{"compound": "Lu2SiO5", "space_group": "P21/c", "system": "(001) surface, ending in O over half a plane of Lu2Si2O2, O, O and O, from the bulk band edges", "method": "r2SCAN", "VBM depth below vacuum [eV]": 8.1}
{"compound": "Ba2ZnN2 (101)", "space_group": "I4/mmm", "system": "Ba termination above N, from the bulk band edges", "method": "HSE06", "remark": "The ionisation energy lies outside the usual range, so it may be wrong", "VBM depth below vacuum [eV]": 2.0}
{"compound": "HgCd4S5 (01-120)", "space_group": "R3m", "system": "HgCd4S5 termination above HgCd4S5, from the bulk band edges", "method": "r²SCAN+rVV10", "VBM depth below vacuum [eV]": 6.1}
{"compound": "Ba4PtO6", "space_group": "R-3c", "system": "(10-11) surface, ending in Ba over O, from the bulk band edges", "method": "HSE06", "VBM depth below vacuum [eV]": 4.1}